[BEEF-vdW] CdPt₂In (space group Pmm2, #25): lowest q = 0 optical phonon frequency ν_opt (minus sign if imaginary) = 19.16 cm⁻¹
[PBEsol] In₂SnSTe₂ (space group P3m1, #156): lowest q = 0 optical phonon frequency ν_opt (minus sign if imaginary) = 51.17 cm⁻¹